DFT results

DFT-r2SCAN run on CuAuAl2O4 (P-6m2) (remark: signs depend on the cell's orientation) finished: ions' part of the Pockels coefficient (r22) = -0.01 pm/V
DFT-r2SCAN run on tetragonal Zn3BeO4 (I-42m) (remark: signs depend on the cell's orientation) finished: ions' part of the Pockels coefficient (r63) = -0.67 pm/V, ions' part of the Pockels coefficient (r41) = -0.58 pm/V
r2SCAN and r2SCAN+rVV10 run on orthorhombic BaHgS2 (Pmc21) (remark: signs depend on the cell's orientation) finished: ions' part of the Pockels coefficient (r51) = 4.19 pm/V, ions' part of the Pockels coefficient (r13) = 3.69 pm/V, ions' part of the Pockels coefficient (r23) = -0.01 pm/V, ions' part of the Pockels coefficient (r33) = -1.43 pm/V, ions' part of the Pockels coefficient (r42) = -0.67 pm/V
r2SCAN and r2SCAN+rVV10 run on chalcopyrite lithium indium telluride (remark: signs depend on the cell's orientation) finished: ions' part of the Pockels coefficient (r63) = -1.38 pm/V, ions' part of the Pockels coefficient (r41) = -0.41 pm/V
r2SCAN and r2SCAN+rVV10 run on rhombohedral YBiTe3 (R3m) (remark: signs depend on the cell's orientation) finished: ions' part of the Pockels coefficient (r33) = 12.8 pm/V, ions' part of the Pockels coefficient (r22) = -6.19 pm/V, ions' part of the Pockels coefficient (r51) = -4.90 pm/V, ions' part of the Pockels coefficient (r13) = 2.02 pm/V
r2SCAN and r2SCAN+rVV10 run on ZnGaAlTe2Se2 (P1) (remark: signs depend on the cell's orientation) finished: ions' part of the Pockels coefficient (r63) = 0.18 pm/V, ions' part of the Pockels coefficient (r52) = 0.18 pm/V, ions' part of the Pockels coefficient (r41) = 0.22 pm/V, ions' part of the Pockels coefficient (r11) = 0.26 pm/V, ions' part of the Pockels coefficient (r43) = 0.09 pm/V, ions' part of the Pockels coefficient (r22) = 0.10 pm/V
r2SCAN and r2SCAN+rVV10 run on rhombohedral TiP2S6 (R3) (remark: signs depend on the cell's orientation) finished: ions' part of the Pockels coefficient (r22) = -3.50 pm/V, ions' part of the Pockels coefficient (r41) = 0.69 pm/V, ions' part of the Pockels coefficient (r13) = 0.05 pm/V, ions' part of the Pockels coefficient (r33) = 0.09 pm/V, ions' part of the Pockels coefficient (r11) = -0.05 pm/V, ions' part of the Pockels coefficient (r51) = -0.09 pm/V
DFT-r2SCAN run on tetragonal CdZnSi2P4 (I-4) (remark: signs depend on the cell's orientation) finished: ions' part of the Pockels coefficient (r41) = 0.02 pm/V, ions' part of the Pockels coefficient (r63) = 0.02 pm/V, ions' part of the Pockels coefficient (r51) = 0.01 pm/V, ions' part of the Pockels coefficient (r13) = 0.00 pm/V
r2SCAN and r2SCAN+rVV10 run on AgGaSnSe4 (I-4) (remark: signs depend on the cell's orientation) finished: ions' part of the Pockels coefficient (r41) = -1.54 pm/V, ions' part of the Pockels coefficient (r63) = -0.02 pm/V, ions' part of the Pockels coefficient (r13) = 0.40 pm/V, ions' part of the Pockels coefficient (r51) = -0.01 pm/V
DFT-r2SCAN run on hexagonal lanthanum fluoride selenide (P-6m2) (remark: signs depend on the cell's orientation) finished: ions' part of the Pockels coefficient (r22) = -3.08 pm/V
r2SCAN and r2SCAN+rVV10 run on rhombohedral indium monosulfide (R3m) (remark: signs depend on the cell's orientation) finished: ions' part of the Pockels coefficient (r22) = -0.12 pm/V, ions' part of the Pockels coefficient (r33) = -0.11 pm/V, ions' part of the Pockels coefficient (r51) = 0.17 pm/V, ions' part of the Pockels coefficient (r13) = 0.04 pm/V
r2SCAN and r2SCAN+rVV10 run on triclinic TeS (P1) (remark: signs depend on the cell's orientation) finished: ions' part of the Pockels coefficient (r11) = -10.2 pm/V, ions' part of the Pockels coefficient (r22) = 7.00 pm/V, ions' part of the Pockels coefficient (r21) = 1.47 pm/V, ions' part of the Pockels coefficient (r62) = 1.98 pm/V, ions' part of the Pockels coefficient (r53) = -2.40 pm/V, ions' part of the Pockels coefficient (r61) = 2.84 pm/V
DFT-r2SCAN run on La3CuSnS7 (P63) (remark: signs depend on the cell's orientation) finished: ions' part of the Pockels coefficient (r33) = 1.51 pm/V, ions' part of the Pockels coefficient (r13) = -1.06 pm/V, ions' part of the Pockels coefficient (r51) = -0.15 pm/V, ions' part of the Pockels coefficient (r41) = -0.19 pm/V
r2SCAN and r2SCAN+rVV10 run on rhombohedral SnP2Se6 (R3) (remark: signs depend on the cell's orientation) finished: ions' part of the Pockels coefficient (r33) = 0.72 pm/V, ions' part of the Pockels coefficient (r22) = 0.22 pm/V, ions' part of the Pockels coefficient (r11) = 0.05 pm/V, ions' part of the Pockels coefficient (r51) = 0.26 pm/V, ions' part of the Pockels coefficient (r41) = 0.11 pm/V, ions' part of the Pockels coefficient (r13) = 0.18 pm/V
DFT-r2SCAN run on YCu2ScO2Se2 (P4mm) (remark: signs depend on the cell's orientation) finished: ions' part of the Pockels coefficient (r51) = 3.83 pm/V, ions' part of the Pockels coefficient (r13) = 0.48 pm/V, ions' part of the Pockels coefficient (r33) = -0.13 pm/V
DFT-r2SCAN run on orthorhombic niobium pentoxide (P212121) (remark: signs depend on the cell's orientation) finished: ions' part of the Pockels coefficient (r52) = 3.67 pm/V, ions' part of the Pockels coefficient (r41) = 2.52 pm/V, ions' part of the Pockels coefficient (r63) = 1.46 pm/V